1. InAl5 (P4/mmm), (110) surface, 8.3 Å film: r2SCAN+rVV10 surface formation energy 0.94 J/m²
2. VAu3 (P4/nmm, no. 129), (110) surface plane, 4.4 Å film: r²SCAN surface formation energy 1.19 J/m²
3. MoMn2Ga (P4/mmm, no. 123), (110) surface plane, 4.2 Å film: r²SCAN (remark: doubtful) surface formation energy 1.61 J/m²
4. HfMn4P2 (P42/mnm, no. 136), (001) surface plane, 9.0 Å film: r²SCAN surface formation energy 2.90 J/m²
5. Ca2CuFeO3Se (P4/nmm, no. 129), (100) surface plane, 5.7 Å film: r²SCAN surface formation energy 0.90 J/m²
6. Cu5In (P-62m), (10-10) surface, 11.9 Å film: r2SCAN+D3(BJ)-ATM surface formation energy 1.92 J/m²
7. Nb2Ni (I4/mcm, no. 140), (100) surface plane, 9.2 Å film: HSE06 (remark: doubtful: it includes the strain energy of another functional's geometry) surface formation energy 2.62 J/m²
8. ordered In0.75Ga0.25Te (R-3m, no. 166), (11-20) surface plane, 10.7 Å film: PET-MAD-S 1.6 (machine-learned potential) surface formation energy 0.29 J/m²
9. Ta3Nb2VC6 (C2/m, no. 12), (010) surface plane, 4.7 Å film: BEEF-vdW (remark: doubtful: it includes the strain energy of another functional's geometry) surface formation energy 3.40 J/m²
10. Ta5Co (C2/m), (100) surface, 4.8 Å film: PBEsol+SOC surface formation energy 3.07 J/m²
11. monoclinic NaSbS2 (C2/c, no. 15), (001) surface plane, 5.7 Å film: r²SCAN surface formation energy 0.19 J/m²
12. In4SnTe5 (I4/mmm, no. 139), (100) surface plane, 6.6 Å film: HSE06 (remark: doubtful: it includes the strain energy of another functional's geometry) surface formation energy 0.30 J/m²
13. ZrCu3 (P63/mmc), (0001) surface, 8.4 Å film: PBEsol surface formation energy 1.92 J/m²
14. IrB (P-6m2, no. 187), (11-20) surface plane, 10.6 Å film: SOGGA surface formation energy 2.75 J/m²
15. ordered CdSe0.5Te0.5 (P4/nmm, no. 129), (100) surface plane, 4.2 Å film: r²SCAN surface formation energy 0.30 J/m²
16. SrRuRhSi2 (I-4m2, no. 119), (100) surface plane, 8.3 Å film: PBEsol surface formation energy 1.88 J/m²
17. Ti2V2C3 (C2/m, no. 12), (001) surface plane, 14.8 Å film: HSE06 (remark: doubtful: it includes the strain energy of another functional's geometry) surface formation energy 2.39 J/m²
18. ordered Cs0.5Li0.5Cl (P4/nmm, no. 129), (001) surface plane, 9.4 Å film: HISS (remark: doubtful: it includes the strain energy of another functional's geometry) surface formation energy 0.08 J/m²
19. BaBi3 (Pm-3m, no. 221), (311) surface plane, 7.6 Å film: PBEsol surface formation energy 0.45 J/m²
20. BaCu8P4 (P-1, no. 2), (100) surface plane, 15.1 Å film: PBEsol surface formation energy 1.11 J/m²
21. ScTiCo2 (Fm-3m, no. 225), (110) surface plane, 8.5 Å film: r²SCAN (remark: doubtful: it includes the strain energy of another functional's geometry) surface formation energy 2.02 J/m²
22. In4NP2As (Cm), (010) surface, 8.0 Å film: PBEsol surface formation energy 0.57 J/m²
23. U2Ni2In (P4/mbm), (100) surface, 7.4 Å film: PBEsol surface formation energy 1.78 J/m²
24. CrNi5Zn4 (P4/mmm, no. 123), (110) surface plane, 3.6 Å film: MACE-MPA-0 (machine-learned potential) surface formation energy 1.63 J/m²
25. Hf2ZrC2N (P3m1, no. 156), (11-20) surface plane, 8.1 Å film: r²SCAN surface formation energy 3.51 J/m²
26. RbScS2 (R-3m), (11-20) surface, 9.5 Å film: PET-OMat-S (machine-learned potential) surface formation energy 0.45 J/m²
27. Au5In (P2/m, no. 10), (110) surface plane, 11.4 Å film: WC (remark: doubtful: it includes the strain energy of another functional's geometry) surface formation energy 1.20 J/m²
28. RuCoNi (C2/m, no. 12), (100) surface plane, 5.2 Å film: HISS (remark: doubtful: it includes the strain energy of another functional's geometry) surface formation energy 1.75 J/m²
29. LaHf2Ir2 (I4/mmm, no. 139), (100) surface plane, 6.7 Å film: PBEsol surface formation energy 1.82 J/m²
30. MgSnO3 (R3c), (11-20) surface, 5.3 Å film: rigid-ion Morse (force field) surface formation energy 1.90 J/m²
31. CeRu4Sn6 (I-42m, no. 121), (001) surface plane, 9.7 Å film: N12 surface formation energy 1.48 J/m²
32. TaWMo3 (Cm), (010) surface, 4.5 Å film: PET-OMAD-S (machine-learned potential) surface formation energy 2.98 J/m²